{"compound": "tetragonal Ge₂Lu₂O₇", "method": "r2SCAN meta-GGA", "specific heat at constant volume at 298 K [J g⁻¹ K⁻¹]": 0.337}
{"compound": "tetragonal MoO₆Rh₂", "space_group": "P4₂/mnm", "method": "r2SCAN meta-GGA", "formation energy [eV per atom]": -1.43}
{"compound": "CoO2H", "space_group": "R-3m", "method": "r²SCAN+U", "remark": "has imaginary modes; without LO-TO splitting", "highest-frequency Γ mode without LO–TO splitting [cm⁻¹]": 1354}
{"compound": "shandite-type Rh₃S₂Tl₂", "method": "r2SCAN meta-GGA", "minimum rhodium–sulfur bond distance d_min [Å]": 2.29, "minimum rhodium–thallium bond distance d_min [Å]": 2.84}
{"compound": "TaGa3", "space_group": "I4/mmm", "method": "r2SCAN meta-GGA", "relative increase in electrical resistivity with temperature at 300 K [% per K]": 0.36, "specific electrical resistance at 77 K [uOhm cm]": 4.4, "resistivity of a 8 nm nanowire along the most favorable of the three axes at 300 K [uOhm cm]": 70, "300 K current-weighted mean free path of conduction electrons [nm]": 21, "Drude relaxation time at 300 K [fs]": 29, "carrier thermal conductivity at 300 K according to the Wiedemann–Franz law [W/m·K]": 26}
{"compound": "Cd4Se3S", "space_group": "Pmn21", "method": "r²SCAN+rVV10", "vibrational free energy F_vib at T = 50 K [meV per atom]": 24, "vibrational free energy F_vib at T = 100 K [meV per atom]": 17, "vibrational free energy F_vib at T = 200 K [meV per atom]": -10, "vibrational free energy F_vib at T = 298 K [meV per atom]": -47, "vibrational free energy F_vib at T = 600 K [meV per atom]": -207, "vibrational free energy F_vib at T = 1000 K [meV per atom]": -478}
{"compound": "hexagonal ordered W₀.₇₅Mo₀.₂₅Te₀.₅Se₁.₅", "space_group": "P6̄m2", "system": "electrons as charge carriers", "method": "HSE06 with spin–orbit coupling", "thermopower S with 1e+18 carriers/cm³ at 900 K [uV/K]": -630, "thermopower S with 1e+19 carriers/cm³ at 900 K [uV/K]": -516, "thermopower S with 1e+20 carriers/cm³ at 900 K [uV/K]": -320, "thermopower S with 1e+21 carriers/cm³ at 900 K [uV/K]": -133}
{"compound": "SrGa4O7", "space_group": "C2/c", "method": "r2SCAN meta-GGA", "static dielectric constant ε0": 9.5}
{"compound": "scheelite-type BaO₄W", "space_group": "I4₁/a", "system": "holes", "method": "r²SCAN with spin–orbit coupling", "remark": "The holes are so heavy that they may hop rather than move in bands, which the calculation assumes", "thermopower S with 1e+18 carriers/cm³ at 600 K [uV/K]": 833, "thermopower S with 1e+19 carriers/cm³ at 600 K [uV/K]": 635, "thermopower S with 1e+20 carriers/cm³ at 600 K [uV/K]": 437, "thermopower S with 1e+21 carriers/cm³ at 600 K [uV/K]": 241}
{"compound": "triclinic Cu₄Mo₅O₁₇", "space_group": "P1̄", "method": "r2SCAN meta-GGA", "formation energy [eV per atom]": -1.72}
{"compound": "ThRhSb", "space_group": "F-43m", "method": "r²SCAN+rVV10", "rms vibrational amplitude of thorium along a single axis at T = 298 K [Å]": 0.069, "rms vibrational amplitude of rhodium along a single axis at T = 298 K [Å]": 0.091, "rms vibrational amplitude of antimony along a single axis at T = 298 K [Å]": 0.074}
{"compound": "orthorhombic FeMg₁₄O₁₆Zn", "space_group": "Pmmm", "method": "r²SCAN+U and HSE06", "optical dielectric constant": 3.17, "ε0 − ε∞": 7.51, "index of refraction (n)": 1.78, "linear birefringence": 0.014, "sub-bandgap reflectance": 0.079, "electronic polarizability [Å³ per formula unit]": 30.1}